As₂OSeSr₅ (space group Cmc2₁) | r2SCAN+rVV10 | mean Sr Bader volume: 20.6 Å^3 | mean As Bader volume: 46.4 Å^3 | mean O Bader volume: 18.9 Å^3 | mean Se Bader volume: 40.6 Å^3
Cl₄Cs₂F₂Ir (space group C2/m) | r2SCAN+rVV10 | splitting between the top valence band and the next same-spin band: 0.20 eV
O₂₄P₆Sb₃W (space group R3) | HSE06 hybrid DFT | computed band gap: 1.14 eV
H₇K₃Mg₂ (space group I4/mmm) | HSE06 hybrid DFT | computed band gap: 4.52 eV
Au₅Pd₂Zn₅ (space group C2/m) | r2SCAN meta-GGA | reflectance (λ = 450 nm): 51 % | reflectance (λ = 550 nm): 60 % | reflectance (λ = 633 nm): 76 % | reflectance (λ = 650 nm): 79 %
O₂₄P₆Ti₃W (space group R3) | r2SCAN meta-GGA | Pugh ratio (K/G): 1.46 | longitudinal speed of sound: 6.11 km s⁻¹ | transverse wave speed c_T: 3.66 km s⁻¹ | average sound speed v_avg: 4.05 km s⁻¹ | characteristic Debye temperature Θ: 506 K | minimum lattice thermal conductivity: 1.3 W/(m K)
Au₆Pd₂Sn (space group P4₂/mnm) | r2SCAN meta-GGA | N(E_F) including spin-orbit coupling: 0.35 per eV per atom
Sr4AgAu3 (space group Pmm2) | r2SCAN meta-GGA | mean Sr Bader volume: 21.6 Å^3 | mean Ag Bader volume: 36.8 Å^3 | mean Au Bader volume: 38.8 Å^3